Simulation summary

* SnGe₅Se₂Te₄ [Cm, No. 8], uniaxial [001] strain of -1%: DFT (LDA) orientationally averaged effective hole mass (harmonic average) 0.155 m0, ΔE vs. the undeformed cell 1.031 meV per atom, longitudinal stress in uniaxial tension (+) or compression (−) -1.358 GPa
* BN [P-6m2], +4.5% biaxial strain in the (0001) plane, other dimensions held: vdW-DF (remark: doubtful) orientationally averaged effective hole mass (harmonic average) 1.058 m0
* TiO₂ [P6₂22, No. 180]: TPSS (remark: doubtful) orientationally averaged effective hole mass (harmonic average) 1.749 m0 [experiment: TiO2 (anatase, I41/amd): hole mass 0.8 m_e (298 K)]
* ordered Ge₀.₅Si₀.₅O₂ [P312, No. 149]: DFT-PBEsol orientationally averaged effective hole mass (harmonic average) 2.093 m0
* ordered GaSe₀.₅S₀.₅ [P-6m2, No. 187]: revPBE+D3(BJ) orientationally averaged effective hole mass (harmonic average) 0.314 m0
* Y₂O₂Se [P-3m1, No. 164], uniaxial [0001] strain of +1%: DFT-PBE orientationally averaged effective hole mass (harmonic average) 0.638 m0, ΔE vs. the undeformed cell 0.781 meV per atom, longitudinal stress in uniaxial tension (+) or compression (−) 1.520 GPa
* SnGe3Se4 [Cm]: rev-vdW-DF2 orientationally averaged effective hole mass (harmonic average) 0.405 m0, total energy with respect to the Pm-ordered phase -2.617 meV per atom
* cubic perovskite CsCdF₃: PBE+D3 (remark: doubtful) orientationally averaged effective hole mass (harmonic average) 1.162 m0
* cubic perovskite PbSnO3 [Pm-3m]: DFT-PBE (remark: doubtful) orientationally averaged effective hole mass (harmonic average) 1.495 m0
* Zn₂SiO₄-II, biaxially strained by +1.5% in the (001) plane: DFT-r2SCAN (remark: doubtful) orientationally averaged effective hole mass (harmonic average) 2.740 m0
* Mg₂HfSnO₆ [Fm-3m, No. 225], under an applied pressure of 4.5 GPa: optB88-vdW (remark: doubtful) orientationally averaged effective hole mass (harmonic average) 1.521 m0
* LiBiSn₂O₆ [R3, No. 146], under an applied pressure of 8 GPa: DFT-PBEsol orientationally averaged effective hole mass (harmonic average) 1.547 m0